First-principles data

## HfI4 adsorbed on bare θ-TaN(0001), ending in Ta, coverage 1.12 per nm², intact
vdW-DF2 results
remark: the same calculation in r2SCAN+rVV10 missed its lab check; partly dissociated, with a bond stretched by over 18%; the surface is metastable, as it has a lower form
electronic adsorption energy ΔE_ads, exothermic negative: -3.13 eV

## the gas-phase ion-pair formation e⁻ + YOF → YF⁺ + O⁻ + e⁻
PBE0-D3(BJ)//ωB97X-D3(BJ) results
remark: not checked against measurements
thermochemical threshold E_th(0 K): 11.33 eV

## Si dangling bond (backed by two Si and one O) with added F near the interface of La-doped HfO2/SiO2 on Si(001), in the silicon, 0.5 Å away from interface 1 with SiO₂, top (001) face
r2SCAN results
remark: one site in one model; the site was built around H, so may be tight; a lower structure may be missing; not checked against measurements
energy required to remove the F atom to a free neutral atom at fixed defect charge 0: 6.30 eV
energy required to remove F as a free atom with E_F at the top of the Si valence band: 6.30 eV
BE relative to gas-phase atomic F (E_F = (E_C + E_V)/2 of Si, positive = favorable binding): 6.30 eV
binding energy relative to an isolated F atom with the Fermi level at the Si conduction band minimum (positive = bound): 6.30 eV

## bare α-quartz SiO2(0001), closed by siloxane bridges, band of the umbrella of CH3 bonded to C (mixed with the wag of CH2 bonded to C and N; 4 modes per cell) at the reacting site after the step Hf(NEtMe)4 → Hf(NEtMe)3* + NEtMe*, 1.4 nm² cell
r2SCAN+rVV10 results
remark: the product may have lower forms
contribution of the assigned motion to the band: 61 %

## bare Ru(0001), reaction PhCOOH → C7H5O2* + H* (by O-H scission; PhCOOH = benzoic acid), 1.01 nm² cell, gas at 10 Pa
transition-state theory on optB88-vdW//r2SCAN+rVV10 results
remark: r2SCAN+rVV10 missed its lab check on sticking probabilities
log10(r_net / s⁻¹) per site at 150 °C, competing reactions neglected: 4.4
log10(r_net / s⁻¹) per site at 250 °C, competing reactions neglected: 4.3
log10(r_net / s⁻¹) per site at 350 °C, competing reactions neglected: 4.3
log10(r_net / s⁻¹) per site at 450 °C, competing reactions neglected: 4.2

## θ-Al₂O₃, V_{O}, lowest-energy structure taken separately for each charge
HSE06 results
remark: not checked against measurements
relaxation volume of the defect with charge +2, electron chemical potential at the VBM: 1.9 Å3
relaxation volume for q = +2, E_F at the CBM: 16.5 Å3
strain derivative of the defect formation energy, dE_f/dε, for biaxial tension in the (001) plane, q = +2, E_F at the VBM: 66 meV/%
linear coefficient of E_f(ε) for uniaxial stress in the [100] direction, ε > 0 in tension, charge state +2, ε_F at the VBM: 42 meV/%

## the reaction cyclo[CH2CH2CH2CH2CH]* → cyclo[CH2CH2CH2CHCH]* + H* on Ir(111)
harmonic transition-state theory on r2SCAN+rVV10//rev-vdW-DF2 results
remark: the same calculation in rev-vdW-DF2 missed its lab check on barriers
log10(k_1/s⁻¹), forward step, T = 200 °C: 10.8
log10(k_1/s⁻¹), forward step, T = 300 °C: 11.2
log10(k_1/s⁻¹), forward step, T = 400 °C: 11.5
lg(k_rev/s⁻¹) at 300 °C, site-normalised, unit coverages: 6.1

## the aqueous equilibrium [SnF2(H2O)] ⇌ [SnF2(OH)]⁻ + H⁺
ωB97M-V/SMD//B3LYP-D4 with no outer waters and a literature proton hydration energy results
remark: this method missed its lab check; the method's mean absolute error on like measurements is 4.1 log units
acidity constant pK_a at 25 °C: 4.1
ΔG°_rxn(25 °C): 23.2 kJ mol⁻¹

## a-InGaZnO₄ cooled at a rate of 270 × 10¹² K/s, In atom (bonded to 5 O; 3.24 Å from the defect) at interstitial H (charge +1; as a hydroxyl; nearest metals Ga at 2.5 Å, In at 2.7 Å, Zn at 3.0 Å, In at 3.2 Å and Ga at 3.6 Å)
r2SCAN results
remark: not checked against measurements; a learned potential made the glass; without the cell's charged background, about 0.2 eV higher per unit of positive charge; with the core hole its sign may differ
In 1s binding energy shift in the initial-state approximation, relative to the In mean in the pristine film: -0.03 eV
initial-state ΔBE(In 1s) vs. the same atom without the defect: -0.03 eV

## a 3-atom Ir cluster on bare TaC(100), lowest form found, unreacted with the surface
r2SCAN+rVV10 results
remark: this method missed its lab check
binding energy per atom relative to isolated adatoms (positive = bound): 0.73 eV
ΔE for detaching one adatom to infinite separation on the surface: 1.10 eV
excess energy per atom relative to the bulk metal: 1.17 eV
mean adsorption energy per atom relative to free atoms (positive = exothermic): 6.41 eV

## T-phase (P42/nmc) Hf₀.₅Zr₀.₅O₂ (101) film with 5 layers of metal ions and vacuum on both sides, indexed on a 3.6 × 3.6 × 5.2 Å cell, Hf and Zr in alternate planes, in-plane lattice relaxed, with areas as cut, bare
r2SCAN on r2SCAN+rVV10 geometries results
remark: not checked against measurements
γ_surf (mean of both faces): 1.1 J m⁻²
energy above the bulk monoclinic (P21/c) polymorph: 436.4 meV per cation
energy of the parent bulk crystal relative to the bulk monoclinic (P21/c) phase: 114.1 meV per cation
magnitude of the vacuum potential step across the slab: 0.14 eV

## single gas-phase pair of neutral Kr and Tc atoms, lowest unrestricted SCF solution located
scalar-relativistic MP2 results
remark: less sure, as one determinant describes the pair poorly; unlike r2SCAN's
net number of unpaired electrons at 2 Å: 5

## the reaction Rh(acac)3* → Rh(acac)2* + acac* on Rh(111) precovered with 3.8 NH per nm², 1.57 nm² cell, acac: acetylacetonate
RPBE//rev-vdW-DF2 results
remark: only an estimate, as no saddle converged; the clean surface's value is doubtful
E_TS(covered) − E_TS(clean), both relative to the gas phase: 1.41 eV

## Pca2₁ ZrO₂, (001)-oriented layer strained biaxially by +1%, whole-crystal polarization flip where former spacer layers turn polar and former polar layers turn into spacers
PBEsol results
remark: the same calculation in r2SCAN+rVV10 missed its lab check; real films switch at far lower fields
ideal coercive field from the steepest point of the switching energy profile, forward: 10.4 MV/cm
intrinsic coercive field from the maximum slope of the switching path, backward: 10.4 MV/cm

## near-interface Si dangling bond (three Si–O back bonds) in polar-face 4H-SiC/SiO₂ after H addition, 4.6 Å into a-SiO₂ from interface 1, SiO₂/4H-SiC(0001) (Si face)
r2SCAN results
remark: one site in one model; shallow levels aren't counted; a lower structure may be missing
stable charge state across the 4H-SiC band gap: 0.00 e

## monoclinic HfO₂, Te_{O}, 4-coordinate O site, mean O–Hf bond length 2.20 Å, spin-only moments 0 μB (charge +4) and 1 μB (charge +3)
DD-r2SCAN results
remark: it has rearranged away from the named sites; one charge is never the lowest (negative U); an unsure charge correction; such barriers missed their lab check, and real ones can be far lower
Marcus barrier for electron capture in charge state +4: 0.46 eV